Calculated properties

According to DFT-PBE, monoclinic Cd3SSeTe (Cm, #8) (57% unlike-species pairs, Cm ordering) has a total energy with respect to the Cm configuration with 71% unlike-atom pairs of 3.673 meV per atom.

At the DFT-PBE level, InGaAlN3 (Cm) (Cm order with 57% unlike pairs) (remark: doubtful: it includes the strain energy of another functional's geometry) shows a total energy with respect to the Cm configuration with 71% unlike-atom pairs of 2.621 meV per atom.